Computed values

rutile tin(IV) oxide, Mn on the Sn site, net magnetization 3 μB (q = 0), 4 μB (q = -1); DFT-HSE06 (remark: such values missed their lab check); PL band width W(0 K) for hole capture by the -1 state: 0.55 eV
elemental silicon-I, substitutional Au atom neighboring an interstitial Na atom, net spin moment: 0 μB for charge 0, 1 μB for charge -1, metastable defect configuration for charge 0; DFT-r2SCAN (remark: the spin is unsure; a lower electronic state was found; such values missed their lab check); luminescence band width at 0 K for capture of an electron by the defect with charge 0: 0.07 eV